When a C atom (in a molecule with no bond to the surface; bonded to 2 H and 2 C; one of 2 alike) of intact adsorbed BuOH on α-cristobalite SiO2(101) with 4.9 single silanols per nm² (coverage 0.61 per nm²) is calculated with HSE06 ΔSCF on r²SCAN+rVV10 geometries (remark: its lab check passed, but had no case like this), the C 1s core ionization energy (relative to the vacuum level of the surface with no adsorbate, calibrated using one experimental peak) is 290.29 eV.